At the PBEsol level, a C dopant on a N site in Re2N (No. 194) (1 of 8 replaced) shows an a-axis lattice constant of 2.836 angstrom, a lattice parameter c of 9.776 angstrom, an average nearest-neighbor distance at the 6-coordinate dopant site of 2.148 angstrom and a ΔV_atom/V_atom of 0.119 %.
At the PBEsol+U level, ordered Hf0.5Ti0.5O2 (No. 119) shows an electron effective mass m* of 0.84 m0.
At the PET-OMAD-S+D3(BJ) (machine-learned potential) level, a Bi dopant on a Ge site in chalcopyrite magnesium germanium phosphide (1 of 8 replaced) shows a substitution energy E_sub of 1.56 eV.
According to revTPSS, a sheet of InAlSe2 (remark: doubtful: it includes the strain energy of another functional's geometry) has a heat of formation of -0.59 eV/atom.
At the r2SCAN level, a (100)-oriented GaAl2N2As surface (No. 119) (d_slab = 8.4 Å) shows a calculated bandgap of 0.00 eV.
At the PBEsol level, a Si dopant on an In site in indium(III) antimonide (InSb) (No. 156) (1 of 18 replaced) shows an a-axis lattice constant of 4.604 angstrom, a lattice parameter c of 7.495 angstrom, an average nearest-neighbor distance at the 4-coordinate dopant site of 2.652 angstrom and a ΔV_atom/V_atom of -0.919 %.
At the HSE06@PBE level, yttrium orthoaluminate (YAlO3) (No. 167) shows a calculated bandgap of 7.05 eV.
At the PBEsol level, P substituting for N (site 2 of 6) in Hf3ZrNb2N6 (P3m1) (1 in 18) (remark: doubtful: it includes the strain energy of another functional's geometry) shows a substitution energy E_sub of 3.18 eV.
According to CHGNet 0.3.0 (machine-learned potential), a (110)-oriented L21 VMn2Si surface (d_slab = 5.9 Å) has a surface energy σ of 1.42 J m⁻².
At the PBE level, the (100) surface of ThCr2Si2-type BaPd2As2 (I4/mmm) (6.7 Å film) (remark: doubtful: it includes the strain energy of another functional's geometry) shows a surface energy σ of 0.74 J m⁻².
According to PBE, Al6CoNi2 (No. 162) has a density of states within about 0.4 eV of the Fermi energy of 0.576 states/eV per atom.
According to PBE, a (100)-oriented PbCdTe2 surface (No. 31) (d_slab = 9.1 Å) has an E_vac − E_VBM of 5.09 eV.
At the PBE level, the (001) surface of rutile VO2 (P42/mnm) (7.1 Å film) shows a mean distance to the closest neighbouring atom of 1.834 angstrom, a height difference between the highest and lowest nuclei in the film of 5.665 angstrom and a closest atom–atom distance of 1.768 angstrom.
At the PBE level, a neutral Sb-site vacancy (site 1 of 3) in ordered InAs0.4Sb0.6 (No. 8) (30-atom host supercell, chemical potentials taken from the elemental phases) (remark: doubtful) shows a formation enthalpy of 1.85 eV.
At the vdW-DF-cx level, the (10-10) surface of wurtzite AlN (P63mc) (13.5 Å film) shows an electron affinity of 2.89 eV. As measured, AlN (wurtzite, P63mc) has an electron affinity of 1.9 eV (298 K).
According to HSE06, an atomically thin sheet of Zr4S4TeSe3 has a calculated bandgap of 1.03 eV.
According to WC, Nb12Al2GaSn (No. 202) (remark: doubtful: it includes the strain energy of another functional's geometry) has a formation energy referenced to the Pm-3 phases of Nb6AlGa and Nb6AlSn of -0.909 meV per atom.
At the PBEsol level, Na3Ba3BiP2 (No. 174) shows an average volume per atom of 30.3 Å^3/atom.
According to LDA, the (11-20) surface of Hg2SSe (P3m1) (6.4 Å film) has an electron affinity of 4.71 eV.
According to PET-OMat-S (machine-learned potential), Co2Cu2Al (No. 44) has a heat of formation of -0.09 eV/atom.
At the r2SCAN level, Sc4In2YGaN8 (No. 71) shows a calculated bandgap of 0.30 eV.
At the MACE-MPA-0 (machine-learned potential) level, CeHfN2 (No. 123) shows a heat of formation of -1.56 eV/atom.
At the PBEsol level, the (001) surface of Co2P (Pnma) (9.8 Å film) shows a WF of 4.93 eV.
According to r2SCAN, a (11-20)-oriented Hf2CoCuGe2 surface (No. 160) (d_slab = 8.2 Å) (remark: doubtful: the gap is so narrow that the bands may be crossed or inverted) has a calculated bandgap of 0.08 eV.